DFT results

- In2Se3-tet/PtSeTe bilayer: r2SCAN+rVV10 with HSE06 band edges electron barrier from the lower sheet into the upper -0.267 eV
- MoSSe/WTeSe bilayer: r2SCAN+rVV10 with HSE06 band edges electron barrier from the lower sheet into the upper 0.249 eV
- ZrSe2/In2Se3-tet bilayer: r2SCAN+rVV10 with HSE06 band edges electron barrier from the lower sheet into the upper -0.901 eV
- WSi2N4 on Sb2Te2Se: r2SCAN+rVV10 with HSE06 band edges electron barrier from the lower sheet into the upper 1.423 eV
- GeS/GaSe bilayer: r2SCAN+rVV10 with HSE06 band edges electron barrier from the lower sheet into the upper 0.278 eV
- PtSTe/phosphorene bilayer: r2SCAN+rVV10 with HSE06 band edges electron barrier from the lower sheet into the upper -0.012 eV
- CdPSe3/HfNI bilayer: r2SCAN+rVV10 with HSE06 band edges electron barrier from the lower sheet into the upper -0.005 eV
- HfSe3 on HfS3: r2SCAN+rVV10 with HSE06 band edges electron barrier from the lower sheet into the upper -0.020 eV
- PdSe2/PtSe2 bilayer: r2SCAN+rVV10 with HSE06 band edges electron barrier from the lower sheet into the upper 0.371 eV
- WTeS/PdS2 bilayer: r2SCAN+rVV10 with HSE06 band edges electron barrier from the lower sheet into the upper -0.381 eV
- SnS/PtS2 bilayer: r2SCAN+rVV10 with HSE06 band edges electron barrier from the lower sheet into the upper 0.923 eV
- PbFI/WSe2 bilayer: r2SCAN+rVV10 with HSE06 band edges electron barrier from the lower sheet into the upper -0.666 eV
- GeSe on SnS2: r2SCAN+rVV10 with HSE06 band edges (remark: unreliable, as it has next to no gap) electron barrier from the lower sheet into the upper 1.298 eV
- In2Se3-oct on InSe: r2SCAN+rVV10 with HSE06 band edges electron barrier from the lower sheet into the upper -1.214 eV
- PtSeS/WSSe bilayer: r2SCAN+rVV10 with HSE06 band edges electron barrier from the lower sheet into the upper -1.189 eV
- WTeS/WSSe bilayer: r2SCAN+rVV10 with HSE06 band edges electron barrier from the lower sheet into the upper -1.025 eV
- MoTeS/HfSe2 bilayer: r2SCAN+rVV10 with HSE06 band edges electron barrier from the lower sheet into the upper 0.016 eV
- HfSe3/In2Se3-oct bilayer: r2SCAN+rVV10 with HSE06 band edges (remark: unreliable, as it has next to no gap) electron barrier from the lower sheet into the upper 0.520 eV
- WS2/ZnPS3 bilayer: r2SCAN+rVV10 with HSE06 band edges electron barrier from the lower sheet into the upper -0.449 eV
- GaSe/CdPSe3 bilayer: r2SCAN+rVV10 with HSE06 band edges electron barrier from the lower sheet into the upper 0.498 eV
- In2Se3-tet/SnSe2 bilayer: r2SCAN+rVV10 with HSE06 band edges (remark: unreliable, as it has next to no gap) electron barrier from the lower sheet into the upper 1.008 eV
- GeSe/WS2 bilayer: r2SCAN+rVV10 with HSE06 band edges electron barrier from the lower sheet into the upper 0.601 eV
- MoSTe on WSeTe: r2SCAN+rVV10 with HSE06 band edges electron barrier from the lower sheet into the upper -0.084 eV
- Mo0.25W0.75S2 on WS2: r2SCAN+rVV10 with HSE06 band edges electron barrier from the lower sheet into the upper -0.101 eV
- arsenene/MoSi2N4 bilayer: r2SCAN+rVV10 with HSE06 band edges electron barrier from the lower sheet into the upper 0.067 eV
- PtSTe/Mo0.5W0.5Se2 bilayer: r2SCAN+rVV10 with HSE06 band edges electron barrier from the lower sheet into the upper -0.123 eV
- Mo0.75W0.25S2/WSSe bilayer: r2SCAN+rVV10 with HSE06 band edges electron barrier from the lower sheet into the upper -0.725 eV
- PtTeSe on Cu2WS4: r2SCAN+rVV10 with HSE06 band edges electron barrier from the lower sheet into the upper -0.659 eV
- PtSeS/ZrNI bilayer: r2SCAN+rVV10 with HSE06 band edges electron barrier from the lower sheet into the upper -0.318 eV
- PtSTe/Mo0.5W0.5S2 bilayer: r2SCAN+rVV10 with HSE06 band edges electron barrier from the lower sheet into the upper 0.189 eV
- WS2 on HgI2: r2SCAN+rVV10 with HSE06 band edges electron barrier from the lower sheet into the upper 0.079 eV
- HfSe2/MoSi2N4 bilayer: r2SCAN+rVV10 with HSE06 band edges electron barrier from the lower sheet into the upper -1.174 eV